DFT results

PET-OMAD-S+D3(BJ) (machine-learned potential) run on ordered CuIn0.5Ga0.5Te2 [I-4, no. 82] finished: V/N = 27.3 Å3/atom
r²SCAN run on CsScCdF6 [P312] finished: density ρ = 3.650 g/cm³, mean distance to the closest neighbouring atom = 2.161 angstrom, unit-cell edge length a = 5.815 angstrom, cell length c = 6.280 angstrom, F-site bond length averaged over the 2 nearest neighbours = 2.132 angstrom
vdW-DF-cx run on ordered KNa0.5Li0.5S [P-4m2, no. 115] finished: calculated minimum vertical band gap = 2.921 eV
HSE06+D3 run on ordered In0.5Ga0.5S0.75Se0.25 [P3m1, no. 156], at p = 4.5 GPa (remark: without LO-TO splitting) finished: top zone-centre optical mode = 357 cm^-1
SOGGA run on CSi6Sn [Pm, no. 6], ε_biax = -2.25% in the (100) plane finished: V/N = 17.5 Å3/atom
PET-OMat-S (machine-learned potential) run on CdSiSb2 [I-42d] finished: bulk modulus B_0 = 42 GPa
PBEsol run on HgSeSn4Te4 [R3m, no. 160] finished: formation energy = -0.26 eV atom⁻¹
PBEsol run on ordered Sc0.25Ga0.25Al0.5N [P-42m, no. 111] (remark: without LO-TO splitting) finished: top zone-centre optical mode = 699 cm^-1
rVV10 run on C2CuN2S2 [P-1, no. 2] (remark: not the ground state) finished: lowest ω_opt(Γ) (< 0 if imaginary) = 62.13 cm^-1
GAM run on ordered Ga0.2Al0.8Sb [R3m, no. 160] finished: orientationally averaged effective hole mass (harmonic average) = 0.097 mₑ
PBEsol run on AgGa3La2 [P3m1, no. 156], at p = 1.5 GPa (remark: without LO-TO splitting) finished: top zone-centre optical mode = 192 cm^-1
r²SCAN run on Co2MoNb2Ta [Fmm2, no. 42] finished: V/N = 15.0 Å3/atom
r²SCAN run on MgZn3S2SeTe [Pm] finished: average high-frequency dielectric constant = 5.753, long-wavelength index of refraction (isotropic average) = 2.399
LDA run on PdC2 [Pa-3] finished: electronic density of states near the Fermi level (within about 0.4 eV) = 0.318 states/eV per atom
PET-OMat-S (machine-learned potential) run on Cu2Se3Si [Imm2, no. 44] finished: Hill shear modulus = 27.26 GPa, Young's modulus E in the Hill approximation = 71.65 GPa, VRH Poisson's ratio = 0.314, isotropic aggregate V_P = 4.447 km s⁻¹, transverse elastic wave velocity in the polycrystal = 2.316 km s⁻¹, Debye temperature from elastic constants = 278.1 K
PET-OMat-S (machine-learned potential) run on V2CrCo6Al3 [Immm] finished: formation energy = -0.38 eV atom⁻¹
rSCAN run on AlFe2Ti [Fm-3m, no. 225] (remark: doubtful: it includes the strain energy of another functional's geometry) finished: formation energy = -0.27 eV atom⁻¹
PET-OMat-S (machine-learned potential) run on ordered Ga0.8Al0.2As [Imm2, no. 44] (remark: without LO-TO splitting) finished: top zone-centre optical mode = 348 cm^-1
LAK run on Ge2In2Te5 [P-3m1, no. 164] (remark: doubtful: it includes the strain energy of another functional's geometry) finished: formation energy = -0.14 eV atom⁻¹
r²SCAN run on SSe2Y2 [Immm, no. 71], ε_biax = -3% in the (100) plane finished: V/N = 26.6 Å3/atom
HSE06 run on CuKLi2O2 [I4/mmm, no. 139] (remark: doubtful: it includes the strain energy of another functional's geometry) finished: formation energy = -1.30 eV atom⁻¹
PBEsol run on CuBC4N4 [P-43m], +2.4% biaxial strain in the (111) plane, other dimensions held (remark: without LO-TO splitting) finished: top zone-centre optical mode = 2232 cm^-1
r²SCAN run on copper zinc silicon sulfide (Cu2ZnSiS4) [Pc, no. 7], uniaxially strained by -2% along [100] finished: static relative permittivity = 8.7
HSE06 run on BaIrO6Sn [P312, no. 149] (remark: not the ground state) finished: lowest ω_opt(Γ) (< 0 if imaginary) = 86.18 cm^-1